Calculated properties

Calculations on Nb migration by the vacancy mechanism in Mo3Si [Pm-3n] (on Mo's site, paired with a vacancy of Mo) with DFT-r2SCAN (remark: not checked against measurements; activation energies built on it missed their lab check) yield a migration barrier (along [100]) of 3.42 eV, a upper bound on the migration barrier (in all three dimensions) of 3.53 eV and a top of the highest hop in which the guest moves (above the lowest guest-vacancy pair) of 0.79 eV. With DD-PBE0 on r²SCAN geometries, we obtain for an Ag atom inserted into amorphous GeSe2 (q = +1, mean over supercells) (remark: not checked against measurements; a learned potential made the glass; the guest binds to a flaw of the glass in some cells) a barrier to migrate 10 Å from its lowest site of 0.63 eV. With transition-state theory on r²SCAN+rVV10 with PBEsol's prefactor, we obtain for a Ta adatom on Ru(10-10) (remark: this method missed its lab check on barriers; the slab's magnetism may be an artefact) a rate per path of hopping in the second easiest direction (25 °C) of 3.7e-14 s⁻¹, a rate per path of hopping in the second easiest direction (100 °C) of 5.1e-09 s⁻¹, a rate per path of hopping in the second easiest direction (250 °C) of 0.0037 s⁻¹ and a rate per path of hopping in the second easiest direction (400 °C) of 6.5 s⁻¹. With ωB97X-D3(BJ), we obtain for the protolytic elimination of HBr from SiBr(NH2)3 + NH3 to form Si(NH2)4 in the gas phase a Si-Br distance (reacting bond in the first reactant) of 2.24 Å, a Si-Br Mayer bond order (reacting bond in the first reactant) of 1.05, a Hirshfeld charge on the Si in the first reactant of 0.43 e, a H-N distance (reacting bond in the second reactant) of 1.01 Å and a H-N Mayer bond order (reacting bond in the second reactant) of 1.00. With PBEsol + Kubo-Greenwood, we obtain for randomly distributed W_Zr substitutional defects in cubic ZrN (zirconium nitride) [Fm-3m, No. 225] (6% of Zr sites, equivalent to 2.9 per 100 total lattice sites, no thermal vibrations, isotropic average) a residual resistivity of 18.4 μΩ cm and a residual resistivity per defect concentration of 6.4 μΩ cm per % of sites. Calculations on interstitial Ir in monoclinic HfO2 [P21/c] (charge +2, spin 1/2, about Ci symmetry, nucleus: Hf with 7 O at 2.04 to 2.23 Å, 7.03 Å from the atom with the most spin, mean of 2 alike) with DFT-HSE06 yield a net spin on the atom (in its Voronoi cell) of 0.000 electrons. With r²SCAN+rVV10//rev-vdW-DF2, we obtain for the surface reaction SiH3N(CH3)2(ads) → SiH2N(CH3)2(ads) + H(ads) on Ni/Si-terminated NiSi(111) initially covered with 6.9 Cl adatoms per nm² (supercell area of 1.16 nm²) (remark: the same calculation in rev-vdW-DF2 missed its lab check on clean surfaces' barriers; the surface itself rearranges; the layer rearranges into a higher form than its reference, and a lower one may exist; the clean surface's value is doubtful; it binds differently on the clean surface) an energy of the transition state less that on the clean surface, both relative to the gas of 1.21 eV. With r²SCAN molecular dynamics, we obtain for the recoil ejection of F from the surface of initially bare Ge(100), with buckled dimers (p(2×2)), then modified (added F: 6.3 per nm²) (kick along the outward normal to the F atom, which has 1 F-Ge bond to the surface and is outermost, 1.28 nm² cell at 0 K) (remark: this method missed its lab check on differences between elements' cohesive energies) a threshold recoil energy of 5.09 eV and a ratio of the threshold recoil energy to the frozen-atom removal energy of 1.09. Calculations on the reaction IrCp(CO)2(g) + 5/2 NH3(g) → Ir(s) + 5/2 C2H4(g) + 2 CO(g) + 5/4 H2(g) + 5/4 N2(g) with r²SCAN+rVV10//rev-vdW-DF2 (remark: this method missed its lab check, putting depositions too far uphill) yield an electronic reaction energy of 3.55 eV, a reaction free energy with each gas at 1 bar (200 °C) of 0.59 eV, a reaction free energy with each gas at 1 bar (300 °C) of 0.08 eV and a reaction free energy with each gas at 1 bar (400 °C) of -0.42 eV. Calculations on the reaction O-H* + Al(iBu)3 → O-Al(iBu)2* + isobutane (first ligand exchange) on low-cristobalite SiO2(101) carrying 4.9 single (Q³) SiOH groups per 100 Å² (cell area 1.63 nm²) with rev-vdW-DF2//r²SCAN+rVV10 (remark: not checked against measurements) yield an adsorption energy before reaction (negative if bound) of -1.26 eV, a reaction energy (from the separated reactants to the separated products) of -2.46 eV, a reaction energy (from the separated reactants to the separated products, at the best site found) of -2.77 eV, a reaction energy (from the separated reactants to the adsorbed products, before desorption) of -2.76 eV and a desorption energy of the gaseous product of 0.29 eV. With DFT (LDA), we obtain for Mg-doped wurtzite ZnS with Mg on 25% of cation sites (zero external stress, random alloy modelled by one Zn36Mg12S48 SQS) (remark: not checked against measurements) a static permittivity perpendicular to c (at fixed strain) of 8.03, a static permittivity along c (at fixed strain) of 8.53, an optical permittivity perpendicular to c of 5.55 and an optical permittivity along c of 5.67. Calculations on an Al atom (bonded to 4 O at 1.81 to 1.85 Å and 1 F at 2.04 Å; bonded to the added F; 3.0 Å into the amorphous Al2O3 from the interface) at an O dangling bond (backed by two Al) with F in place of the O (charge 0; 2.0 Å into the amorphous Al2O3 from the interface) in a stack of amorphous Al2O3/monolayer MoS2 stack with HSE06 on HSE06+D3(BJ) geometries (remark: one small model of the interface) yield an intrinsic-atomic-orbital (IAO) charge of Al (ground state) of 1.38 e.